Computed values

Within PBEsol, the aluminum gallium nitride AlGa2N3 (space group #9) is found to have a distance from gallium to the closest atom in its first coordination shell of 1.945 Å and a d_max from Ga to its first coordination shell of 1.955 Å.
Ga3V3N8 (space group Pm) was studied in PBEsol, where its distance from gallium to the closest atom in its first coordination shell equals 1.890 Å and its d_max from Ga to its first coordination shell equals 1.990 Å.
InGaAl2N4 (space group Cm) was studied in PBE, where its distance from gallium to the closest atom in its first coordination shell equals 1.923 Å and its d_max from Ga to its first coordination shell equals 2.047 Å.
Ga5InP3As3 (space group #6) was studied in PBEsol, where its distance from gallium to the closest atom in its first coordination shell equals 2.352 Å and its d_max from Ga to its first coordination shell equals 2.464 Å.
the gallium aluminum antimonide GaAlSb2 (space group #8) was studied in LDA, where its distance from gallium to the closest atom in its first coordination shell equals 2.618 Å and its d_max from Ga to its first coordination shell equals 2.636 Å.